DFT (r2SCAN) gives Ti5Ni2RhRu2 (space group R-3m, No. 166) a density of 7.770 g/cm³, a mean distance to the nearest neighbour of 2.528 Å, a lattice constant a of 4.280 Å, a lattice constant c of 26.74 Å and a mean distance from the Ti site to its first shell of neighbours of 2.804 Å.
HSEsol predicts that TcRb3H6 (space group Fm-3m, No. 225) has a calculated band gap of 0.57 eV.
BLYP gives Ni3CuIr4 (space group Amm2, No. 38) (remark: doubtful: it includes the strain energy of another functional's geometry) an energy relative to the Fmm2 order of -1.265 meV/atom.
DFT (r2SCAN) predicts that TiPdSi (space group P63mc) has a volume of 15.2 Å³/atom.